Simulation summary

Task: estimate the DFT-HSE06 result for the YNiZn3 (001) surface (#11) (13.0 Å film) (remark: doubtful: it includes the strain energy of another functional's geometry).
Answer: E_surf 1.2 J/m²

Task: estimate the PET-OMAD-S (machine-learned potential) result for the TaPt2Pd (001) surface (#59) (14.5 Å film).
Answer: E_surf 1.9 J/m²

Q: What does DFT-r2SCAN give for the Fe7Co (11-20) surface (#187) (4.9 Å film) (remark: doubtful)?
A: The E_surf is 3.9 J/m².

Q: What does r2SCAN+SOC give for the Ca8Mg2Rh (001) surface (#12) (6.7 Å film) (remark: doubtful: it includes the strain energy of another functional's geometry)?
A: The E_surf is 0.5 J/m².

Q: What does LDA+U+SOC give for the (0001) surface of PuCl3 (P63/m) (10.4 Å film) (remark: doubtful: it includes the strain energy of another functional's geometry)?
A: The E_surf is 0.5 J/m².

Q: What does MACE-MPA-0 (machine-learned potential) give for the Ga2AlNAs2 (010) surface (#8) (7.5 Å film)?
A: The E_surf is 0.4 J/m².

Task: estimate the DFT-PBEsol result for the CrIr2 (001) surface (#63) (10.6 Å film).
Answer: E_surf 3.0 J/m²

Task: estimate the EAM (force field) result for the Ni3Al (100) surface (#59) (8.1 Å film).
Answer: E_surf 2.0 J/m²

Task: estimate the DFT-HSE06 result for the NiSeO3 (100) surface (#62) (8.8 Å film) (remark: not the ground state).
Answer: E_surf 0.5 J/m²

Task: estimate the PET-MAD-S 1.6 (machine-learned potential) result for the ordered CdS0.6Te0.4 (11-20) surface (#160) (4.3 Å film).
Answer: E_surf 0.3 J/m²

Task: estimate the DFT-r2SCAN result for the AgCu2 (11-20) surface (#164) (6.7 Å film).
Answer: E_surf 1.3 J/m²

Q: What does DFT (LDA) give for the PbSnSe2 (101) surface (#129) (8.0 Å film) (remark: doubtful: it includes the strain energy of another functional's geometry)?
A: The E_surf is 0.5 J/m².

Task: estimate the r2SCAN+rVV10 result for the (010) surface of MgCd4Se2Te3 (Cm) (6.7 Å film) (remark: doubtful: it includes the strain energy of another functional's geometry).
Answer: E_surf 0.4 J/m²

Task: estimate the DFT-PBEsol result for the NbRh (010) surface (#11) (9.1 Å film).
Answer: E_surf 2.5 J/m²

Task: estimate the DFT (LDA) result for the ordered Hf0.5Ti0.5B2 (100) surface (#119) (8.0 Å film) (remark: doubtful: it includes the strain energy of another functional's geometry).
Answer: E_surf 4.1 J/m²

Q: What does DFT-HSE06 give for the Rb5Au3O2 (100) surface (#55) (7.3 Å film)?
A: The E_surf is 0.2 J/m².

Task: estimate the DFT-PBEsol result for the (010) surface of Ga2SSe2 (Cm) (7.5 Å film).
Answer: E_surf 0.4 J/m²

Task: estimate the DFT-r2SCAN result for the YMoN3 (010) surface (#11) (3.6 Å film).
Answer: E_surf 1.1 J/m²

Q: What does DFT-PBEsol give for the Sc2Au2Zn3 (100) surface (#12) (13.2 Å film)?
A: The E_surf is 1.5 J/m².

Q: What does LAK give for the AgBi2S3Cl (010) surface (#11) (4.0 Å film) (remark: doubtful: it includes the strain energy of another functional's geometry)?
A: The E_surf is 0.2 J/m².

Task: estimate the DFT-r2SCAN result for the Sr2ZnGa2 (010) surface (#12) (9.4 Å film).
Answer: E_surf 0.8 J/m²

Q: What does HSE03 give for the (110) surface of MgSc2Ir (P4/mmm) (4.4 Å film) (remark: doubtful: it includes the strain energy of another functional's geometry)?
A: The E_surf is 1.2 J/m².

Task: estimate the DFT (LDA) result for the Ag4Al5 (100) surface (#139) (8.6 Å film) (remark: doubtful: it includes the strain energy of another functional's geometry).
Answer: E_surf 1.1 J/m²

Q: What does DFT-HSE06 give for the (10-10) surface of Ti6CuGa2 (P-62m) (18.8 Å film) (remark: doubtful: it includes the strain energy of another functional's geometry)?
A: The E_surf is 2.2 J/m².